We ran PET-MAD-S 1.6 (machine-learned potential) on Zr3TiV2Ge4 in Amm2 and found that its lowest optical phonon at the zone centre (negative if imaginary) is 83.34 cm⁻¹.

We ran PBEsol on Ba5P2OSe in P4/mmm and found that its lowest optical phonon at the zone centre (negative if imaginary) is -109.3 cm⁻¹.

When C34H28N4 in C2/m (3 GPa) is calculated with r2SCAN+D3(BJ), the lowest optical phonon at the zone centre (negative if imaginary) is 24.26 cm⁻¹.

When RbSr2BiO5 in Immm is calculated with SevenNet-l3i5 (machine-learned potential), the lowest optical phonon at the zone centre (negative if imaginary) is 51.78 cm⁻¹.

We ran SevenNet-l3i5 (machine-learned potential) on Sr2Au3AlPb4 in P-4m2 and found that its lowest optical phonon at the zone centre (negative if imaginary) is -43.49 cm⁻¹.

We ran optB86b-vdW on LiLuPdGe in F-43m and found that its lowest optical phonon at the zone centre (negative if imaginary) is 143.9 cm⁻¹.

We ran PET-OMat-S (machine-learned potential) on Fe2Co2Si in R-3m and found that its lowest optical phonon at the zone centre (negative if imaginary) is 209.6 cm⁻¹.

When MgPdNiIn in F-43m is calculated with PBEsol, the lowest optical phonon at the zone centre (negative if imaginary) is 118.5 cm⁻¹.

We ran PBEsol on Ta6ON5 in I4/mmm and found that its lowest optical phonon at the zone centre (negative if imaginary) is -74.84 cm⁻¹.

When C24H10F24N10Ir2 in P-1 is calculated with r2SCAN+rVV10, the lowest optical phonon at the zone centre (negative if imaginary) is 26.28 cm⁻¹.

We ran SG4 on AgCuCoSn in Pmmm (under +4.5% shear between [010] and [100]) and found that its lowest optical phonon at the zone centre (negative if imaginary) is 80.91 cm⁻¹.

When Sr2CaBr6 in C2/m is calculated with PET-OMat-S+D3(BJ) (machine-learned potential), the lowest optical phonon at the zone centre (negative if imaginary) is 32.35 cm⁻¹.